Calculated properties

| crystal | case | theory | result |
|---|---|---|---|
| isolated system of one neutral krypton atom and one neutral platinum atom | most stable electronic state found, plus sign indicates excess positive charge on the Pt side | scalar-relativistic r2SCAN | dipole moment (2.4 Å apart) -1.13 D; dipole moment (2.6 Å apart) -2.03 D |
| gaseous POF | name: fluorooxophosphorus | ωB97M-V without VV10//ωB97X-D3(BJ) | dipole moment 2.11 D |
| an isolated pair of neutral Mo and Sn atoms | lowest electronic state found, positive if the Sn end is positive | scalar-relativistic r2SCAN | dipole moment (0.8 Å apart) -5.20 D; dipole moment (0.9 Å apart) -5.73 D; dipole moment (1 Å apart) -5.99 D; dipole moment (1.1 Å apart) -5.54 D; dipole moment (1.2 Å apart) -4.64 D; dipole moment (1.3 Å apart) -3.71 D |
| gaseous Mo(OH)4 | name: tetrahydroxomolybdenum | ωB97M-V without VV10//ωB97X-D3(BJ) | dipole moment 2.26 D |
| isolated system of one neutral hydrogen atom and one neutral barium atom | most stable electronic state found, plus sign indicates excess positive charge on the Ba side | scalar-relativistic r2SCAN | dipole moment (0.25 Å apart) 0.56 D; dipole moment (0.3 Å apart) 0.68 D; dipole moment (0.35 Å apart) 1.15 D; dipole moment (0.4 Å apart) 0.06 D; dipole moment (0.45 Å apart) 0.90 D; dipole moment (0.5 Å apart) 0.58 D |
| gaseous [Sr(acac)2]2 | acac: acetylacetonato | PBE0-D3(BJ) | dipole moment 2.52 D; HOMO energy -6.26 eV; calculated HOMO-LUMO gap 5.18 eV; zero-point energy 1177.2 kJ/mol; standard entropy at 298 K 985 J/(mol K); harmonic wavenumber of the strongest infrared band 1576 cm-1 |
| gaseous NbH2Cp(CO)3 | - | ωB97X-D3(BJ) | dipole moment 3.28 D |
| gaseous VCl2 | - | PBE0-D3(BJ) | dipole moment 0.01 D; HOMO energy -7.38 eV; calculated HOMO-LUMO gap 4.25 eV; zero-point energy 5.4 kJ/mol; standard entropy at 298 K 293 J/(mol K); harmonic wavenumber of the strongest infrared band 494 cm-1 |
| gaseous Se(SMe)2 | - | PBE0-D3(BJ) | dipole moment 0.93 D; HOMO energy -6.65 eV; calculated HOMO-LUMO gap 5.44 eV; zero-point energy 205.9 kJ/mol; standard entropy at 298 K 382 J/(mol K); harmonic wavenumber of the strongest infrared band 3056 cm-1 |
| gaseous PtBr(CO)2 | name: bromodicarbonylplatinum | ωB97M-V without VV10//ωB97X-D3(BJ) | dipole moment 3.27 D |
| gaseous MoO(acac)2 | acac: acetylacetonate | ωB97X-D3(BJ) | dipole moment 3.52 D |
| gaseous Cu(HCOO)(acac) | acac: acetylacetonate | ωB97X-D3(BJ) | dipole moment 3.38 D |
| gaseous Hf(OSiH3)Cp2Cl | - | ωB97X-D3(BJ) | dipole moment 3.91 D |
| gaseous Al(C14H26N3)(Me)2 (C14H26N3 has SMILES CC(C)(C)NCc1ccc(CNC(C)(C)C)[n-]1) | from the crystal with space group P-1, 2 formula units per primitive cell | rev-vdW-DF2 | dipole moment 1.60 D; mean Al-N bond length 2.129 Å; mean Al-C bond length 1.987 Å |
| gaseous MoI5 | - | PBE0-D3(BJ) | dipole moment 2.00 D; HOMO energy -6.62 eV; calculated HOMO-LUMO gap 1.94 eV; zero-point energy 9.2 kJ/mol; standard entropy at 298 K 482 J/(mol K); harmonic wavenumber of the strongest infrared band 240 cm-1 |
| gaseous CH2ICHO | - | PBE0-D3(BJ) | dipole moment 2.28 D; HOMO energy -7.66 eV; calculated HOMO-LUMO gap 5.70 eV; zero-point energy 122.3 kJ/mol; standard entropy at 298 K 317 J/(mol K) |